Measurements on CuGeO3 (Pmma) find an electronic permittivity of 3.5 (along x, axis labelled x in source). Calculations on CuGeO3 (copper germanate) (R-3, #148) with r²SCAN and HSE06 yield an ion-clamped dielectric constant of 2.67, an ionic dielectric constant of 1.76, a refractive index n of 1.63, a Δn of 0.032, a sub-gap reflectivity R of 0.058 and an electronic polarisability of 7.26 Å³ per formula unit. Calculations on O6 Pb2 Sb1 Y1 (C2/m, #12) with HSE yield an ion-clamped dielectric constant of 4.99, a refractive index n of 2.23, a Δn of 0.034, a sub-gap reflectivity R of 0.146 and an electronic polarisability of 19.6 Å³ per formula unit. With r²SCAN and PBEsol+U, we obtain for Ca1 Cu3 O12 Pt4 (Im-3, #204) (remark: has imaginary modes) an ion-clamped dielectric constant of 12.8, a refractive index n of 3.58, a Δn of 0.000, a sub-gap reflectivity R of 0.318, an electronic polarisability of 40.2 Å³ per formula unit and a maximum polar LO phonon wavenumber of 670 cm-1. Calculations on CsNa2Cl3·2H2O (C2/c, #15) with HSE yield an ion-clamped dielectric constant of 2.36, a refractive index n of 1.54, a Δn of 0.033, a sub-gap reflectivity R of 0.045 and an electronic polarisability of 15.6 Å³ per formula unit. Calculations on Ag2 Ga2 S1 Se3 (C2, #5) with r²SCAN yield an ion-clamped dielectric constant of 7.33, an ionic dielectric constant of 2.99, a refractive index n of 2.71, a Δn of 0.055, a sub-gap reflectivity R of 0.212 and an electronic polarisability of 31.0 Å³ per formula unit. Calculations on Bi2 Mg1 O6 Sn1 (R3, #146) with HSE yield an ion-clamped dielectric constant of 4.88, a refractive index n of 2.21, a Δn of 0.048, a sub-gap reflectivity R of 0.142 and an electronic polarisability of 18.0 Å³ per formula unit. Calculations on BaBi2Nb2O9 (I4/mmm) with r²SCAN (remark: has imaginary modes) yield an ion-clamped dielectric constant of 5.98, a refractive index n of 2.45, a Δn of 0.109, a sub-gap reflectivity R of 0.176, an electronic polarisability of 28.6 Å³ per formula unit and a maximum polar LO phonon wavenumber of 794 cm-1. With r²SCAN and r²SCAN+rVV10, we obtain for BaSn2S4 (Pnma) (remark: has imaginary modes) an ion-clamped dielectric constant of 5.53, a refractive index n of 2.35, a Δn of 0.260, a sub-gap reflectivity R of 0.163, an electronic polarisability of 31.5 Å³ per formula unit and a maximum polar LO phonon wavenumber of 376 cm-1. Calculations on As1 Ge1 P1 Zn1 (Cc, #9) with HSE yield an ion-clamped dielectric constant of 10.7, a refractive index n of 3.27, a Δn of 0.053, a sub-gap reflectivity R of 0.283 and an electronic polarisability of 15.4 Å³ per formula unit. Calculations on Mn2 O14 Pr3 Sb3 (R-3m, #166) with r²SCAN+U and HSE06 (remark: has imaginary modes) yield an ion-clamped dielectric constant of 3.96, a refractive index n of 1.99, a Δn of 0.004, a sub-gap reflectivity R of 0.110, an electronic polarisability of 34.5 Å³ per formula unit and a maximum polar LO phonon wavenumber of 729 cm-1. With HSE, we obtain for Bi1 Cl1 O2 Pb1 (Cmcm, #63) an ion-clamped dielectric constant of 5.00, a refractive index n of 2.24, a Δn of 0.111, a sub-gap reflectivity R of 0.146 and an electronic polarisability of 13.5 Å³ per formula unit. With r²SCAN and PBEsol+U, we obtain for Cu2 Fe2 O5 S2 Sr3 (I4/mmm, #139) an ion-clamped dielectric constant of 7.15, an ionic dielectric constant of 15.4, a refractive index n of 2.67, a Δn of 0.101, a sub-gap reflectivity R of 0.208 and an electronic polarisability of 32.3 Å³ per formula unit. Calculations on chalcopyrite copper iron sulfide with r²SCAN and HSE06 yield an ion-clamped dielectric constant of 10.2, an ionic dielectric constant of 2.92, a refractive index n of 3.19, a Δn of 0.009, a sub-gap reflectivity R of 0.273 and an electronic polarisability of 12.9 Å³ per formula unit. Calculations on NaTaN2 (R-3m) with r²SCAN (remark: has imaginary modes) yield an ion-clamped dielectric constant of 7.75, a refractive index n of 2.78, a Δn of 1.104, a sub-gap reflectivity R of 0.222, an electronic polarisability of 7.86 Å³ per formula unit and a maximum polar LO phonon wavenumber of 646 cm-1. With r²SCAN, we obtain for half-Heusler ZrNiSn (F-43m) an ion-clamped dielectric constant of 19.3, an ionic dielectric constant of 5.41, a refractive index n of 4.39, a Δn of 0.000, a sub-gap reflectivity R of 0.396 and an electronic polarisability of 11.7 Å³ per formula unit. Calculations on Cl2 Cs1 Cu2 I1 (P2_1/m, #11) with HSE yield an ion-clamped dielectric constant of 3.44, a refractive index n of 1.85, a Δn of 0.077, a sub-gap reflectivity R of 0.089 and an electronic polarisability of 17.6 Å³ per formula unit. Experimentally, K2SiF6 (Fm-3m) has a refractive index of 1.3391 (I1_1 type, at 589 nm). With HSE, we obtain for cubic potassium hexafluorosilicate (Fm-3m, #225) an ion-clamped dielectric constant of 1.83, a refractive index n of 1.35, a Δn of 0.000, a sub-gap reflectivity R of 0.023 and an electronic polarisability of 6.75 Å³ per formula unit. With HSE, we obtain for Al1 Cr3 Se8 Zn2 (R-3m, #166) an ion-clamped dielectric constant of 8.34, a refractive index n of 2.89, a Δn of 0.078, a sub-gap reflectivity R of 0.236 and an electronic polarisability of 49.7 Å³ per formula unit. With r²SCAN and r²SCAN+rVV10, we obtain for Al1 Ga7 Sb8 (F-43m, #216) an ion-clamped dielectric constant of 14.4, an ionic dielectric constant of 1.14, a refractive index n of 3.80, a Δn of 0.000, a sub-gap reflectivity R of 0.340 and an electronic polarisability of 89.1 Å³ per formula unit. Calculations on CaTiF6 (R-3) with HSE yield an ion-clamped dielectric constant of 2.02, a refractive index n of 1.42, a Δn of 0.004, a sub-gap reflectivity R of 0.030 and an electronic polarisability of 8.03 Å³ per formula unit. With HSE, we obtain for C1 La2 N2 O4 Si1 (P2_1/c, #14) an ion-clamped dielectric constant of 3.69, a refractive index n of 1.92, a Δn of 0.146, a sub-gap reflectivity R of 0.100 and an electronic polarisability of 15.2 Å³ per formula unit. With r²SCAN+U and HSE06, we obtain for Fe1 Mo1 O6 Ta1 (P4_2nm, #102) an ion-clamped dielectric constant of 5.93, an ionic dielectric constant of 50.1, a refractive index n of 2.43, a Δn of 0.019, a sub-gap reflectivity R of 0.174 and an electronic polarisability of 15.2 Å³ per formula unit. Calculations on La2O2(O2) (C2/m) with r²SCAN yield an ion-clamped dielectric constant of 4.09, an ionic dielectric constant of 11.4, a refractive index n of 2.02, a Δn of 0.064, a sub-gap reflectivity R of 0.114 and an electronic polarisability of 11.3 Å³ per formula unit. Calculations on orthorhombic gadolinium aluminate with GGA-PBEsol yield an ion-clamped dielectric constant of 4.57, an ionic dielectric constant of 15.3, a refractive index n of 2.14, a Δn of 0.034, a sub-gap reflectivity R of 0.131 and an electronic polarisability of 6.68 Å³ per formula unit. Calculations on InS (Pnnm) with HSE yield an ion-clamped dielectric constant of 7.48, a refractive index n of 2.74, a Δn of 0.425, a sub-gap reflectivity R of 0.216 and an electronic polarisability of 8.11 Å³ per formula unit. Calculations on Cr1 O6 Sr2 Ta1 (I4/m, #87) with HSE yield an ion-clamped dielectric constant of 4.43, a refractive index n of 2.11, a Δn of 0.010, a sub-gap reflectivity R of 0.127 and an electronic polarisability of 15.6 Å³ per formula unit. With HSE, we obtain for CsNiPO4·6H2O (F-43m, #216) an ion-clamped dielectric constant of 2.27, a refractive index n of 1.51, a Δn of 0.000, a sub-gap reflectivity R of 0.041 and an electronic polarisability of 17.8 Å³ per formula unit. In the lab, CaMoO4 (I41/a) shows a refractive index of 1.97. In the lab, CaMoO4 (powellite, I41/a) shows a size of the birefringence of 0.011 (at 589 nm). With r²SCAN, we obtain for CaMoO4 (C2/m) (remark: has imaginary modes) an ion-clamped dielectric constant of 2.95, an ionic dielectric constant of 3.82, a refractive index n of 1.72, a Δn of 0.024, a sub-gap reflectivity R of 0.070 and an electronic polarisability of 9.44 Å³ per formula unit. With HSE, we obtain for Ba2 O16 Zr7 (R-3, #148) an ion-clamped dielectric constant of 4.30, a refractive index n of 2.07, a Δn of 0.058, a sub-gap reflectivity R of 0.122 and an electronic polarisability of 41.2 Å³ per formula unit. With r²SCAN and r²SCAN+rVV10, we obtain for antiperovskite Sr3GeO (Pnma, #62) an ion-clamped dielectric constant of 11.4, an ionic dielectric constant of 14.7, a refractive index n of 3.38, a Δn of 0.028, a sub-gap reflectivity R of 0.296 and an electronic polarisability of 23.6 Å³ per formula unit. With HSE, we obtain for Na2NiVF7 (Imma) an ion-clamped dielectric constant of 2.13, a refractive index n of 1.46, a Δn of 0.020, a sub-gap reflectivity R of 0.035 and an electronic polarisability of 8.98 Å³ per formula unit. As measured, LaCl3 (P63/m) has an electronic permittivity of 3.71 (hexagonal, single crystal, in the basal plane, IR reststrahlen reflection fit) and a refractive index of 1.9 (hexagonal). Calculations on hexagonal lanthanum chloride (P6_3/m, #176) with HSE yield an ion-clamped dielectric constant of 3.47, a refractive index n of 1.86, a Δn of 0.070, a sub-gap reflectivity R of 0.091 and an electronic polarisability of 11.4 Å³ per formula unit.